Formula & Symmetry & Method & V/N [Å3/atom] \\
\hline
NbSiO₄ & Amm2 & DFT (r2SCAN) & 11.6 \\
Dy3MoO7 & C2221 & DFT (r2SCAN) & 13.0 \\
WZr₁₅O₃₂ & P1 & DFT (r2SCAN) & 11.2 \\
WHg7As16 & P1 & r2SCAN+rVV10 & 25.3 \\